formula & symmetry & functional & heat of formation [eV/atom] \\
\hline
Cd3HgSSe3 & Amm2 & SG4 & -0.4 \\